{"formula": "As2TeSe2", "sg": "C2, monoclinic", "xc": "rev-vdW-DF2", "net spin moment [μ_B/atom]": 0.00}
{"formula": "Fe2V2O7", "sg": "P-1, triclinic", "xc": "r2SCAN", "net spin moment [μ_B/atom]": 0.00}
{"formula": "Li2WO4", "sg": "I-4, tetragonal", "xc": "r2SCAN", "net spin moment [μ_B/atom]": 0.00}
{"formula": "CuCdO2", "sg": "C2, monoclinic", "xc": "r2SCAN", "net spin moment [μ_B/atom]": 0.00}